We ran DFT-HSE06 on Cu_{Zr} in ferroelectric orthorhombic zirconia (remark: this method missed its lab check on levels) and found that its zero-phonon line energy E_ZPL for capture of a hole by the defect with charge -3 is 3.86 eV, its lattice relaxation energy for hole capture by the -3 charge state is 1.59 eV, its mean phonon energy of the q → q + 1 hole-capture transition with q = -3 is 50 meV, its Huang–Rhys factor S (lower bound, hole capture, q = -3) is 31.9, its classical nonradiative hole-trapping barrier (defect charge -3 before capture) is 0.81 eV and its emission peak energy for radiative hole capture in charge state -3 is 2.27 eV.